First-principles data

compound	symmetry	theory	remark	result	measured
HfS3Sn	Cmc21	r2SCAN+rVV10	-	calculated band gap 1.36 eV	-
BrGe2La2	R-3m	r2SCAN+rVV10, from the Fermi surface	-	mean plasma frequency 3.52 eV	-
CuGaTi	P63/mmc	r2SCAN meta-GGA	-	volume 14.3 Å³ per atom	-
Rb2TeO3 (rubidium tellurite)	C2/m	HSE06 hybrid DFT	-	calculated band gap 4.76 eV	-
NaTaO3 (sodium tantalum oxide)	R-3	r2SCAN meta-GGA	-	density 6.53 g/cm³; energy above competing phases 28 meV/atom; cohesive energy 6.38 eV/atom	NaTaO3 (Pnma): density 7.127 g/cm³ (single crystal)
As2K2Si	Ibam	r2SCAN meta-GGA	-	density 2.87 g/cm³; energy above competing phases -90 meV/atom; cohesive energy 3.01 eV/atom	-
Al2Au2Mg	P-3m1	r2SCAN meta-GGA	-	volume 18.1 Å³ per atom	-
Ag2GeRaSe4	I222	r2SCAN+rVV10	-	volume 27.3 Å³ per atom	-
LiLuSe4Sn2	Cmmm	r2SCAN+rVV10	-	magnetic moment 0.00 μB per atom	-
cubic Laves phase Al2Lu	Fd-3m	DFT (PBEsol)	-	phonon-limited resistivity at 300 K 24.4 μΩ cm	-
Li2Ti2O5 (lithium dititanate)	Ccc2	r2SCAN meta-GGA	-	share of the lattice thermal conductivity that is tunnelling between modes at 300 K by the Boltzmann equation in r2SCAN 9 %; ratio of the best direction's lattice thermal conductivity to the worst's at 300 K by the Boltzmann equation in r2SCAN 1.35; lattice thermal conductivity in its worst direction at 300 K by the Boltzmann equation in r2SCAN 4.55 W/(m K); mean width of the phonons, as a share of their frequency, at 300 K by the Boltzmann equation in r2SCAN 2.3 %; lattice thermal conductivity in its best direction at 300 K by the Boltzmann equation in r2SCAN 6.14 W/(m K); free path beyond which half of the heat is carried at 300 K by the Boltzmann equation in r2SCAN 37.1 nm	-
InPd3	Pm-3m	r2SCAN, from the optical spectrum	-	plasma energy of the free electrons 5.42 eV	-
Au3Ba2Ge5	Ibam	r2SCAN meta-GGA	-	energy above competing phases 12 meV/atom; states at Fermi level 0.32 per eV per atom	-
C2N2O5Ti2	P-1	PBEsol, harmonic	-	lowest optical phonon at Γ (negative if imaginary) by PBEsol 92 cm⁻¹; highest phonon at Γ without the LO shift by PBEsol 2229 cm⁻¹; lowest phonon among the waves that double the cell (negative if imaginary) by PBEsol 7 cm⁻¹; most imaginary phonon (negative, or 0 if there is none) by PBEsol 0 cm⁻¹; top of the phonon spectrum by PBEsol 2248 cm⁻¹; mean phonon frequency by PBEsol 483 cm⁻¹	-
As8O11	P1	r2SCAN with independent particles and G0W0's gap, where absorption reaches 1 per μm	by direct transitions alone, 0.18 eV above the indirect gap	photon energy at which absorption reaches 1 per μm 4.51 eV	-
VAs	Cmcm	r2SCAN meta-GGA	-	magnetic moment 0.00 μB per atom	-
filled skutterudite LaP12Ru4	-	r2SCAN meta-GGA	-	calculated band gap 0.00 eV	band gap 0 eV (filled skutterudite, a metal, no gap)
Bi2Br7Cs	P-1	derived from HSE06 and from r2SCAN's bands fitted to HSE06's (with spin-orbit coupling)	-	calculated band gap with spin-orbit coupling 2.82 eV	-
Mn2TlAsSe	I4mm	r2SCAN+rVV10	-	calculated least direct gap 1.22 eV	-
IrMg2Pt2Zn	P4/mmm	r2SCAN meta-GGA	-	magnetic moment 0.00 μB per atom	-
ThMgAsN	P4/nmm	r2SCAN meta-GGA	-	density 7.11 g/cm³; energy above competing phases -68 meV/atom; cohesive energy 5.32 eV/atom	-
F6PoSr	R-3	DFT (PBEsol)	-	formation energy -2.80 eV per atom	-
Na2CdBi	Fm-3m	r2SCAN, from the optical spectrum	-	plasma energy of the free electrons 5.01 eV	-
AcO2PrTe	Cmcm	Boltzmann equation in r2SCAN	-	share of the lattice thermal conductivity that is tunnelling between modes at 300 K by the Boltzmann equation in r2SCAN 3 %; mean lattice thermal conductivity at 300 K by the Boltzmann equation in r2SCAN 5.95 W/(m K); ratio of the lattice thermal conductivity in r2SCAN at 300 K in the best direction to that in the worst 2.6; lattice thermal conductivity in r2SCAN at 300 K in the worst direction 2.97 W/(m K); mean width of the phonons, as a share of their frequency, in r2SCAN at 300 K 1.2 %	-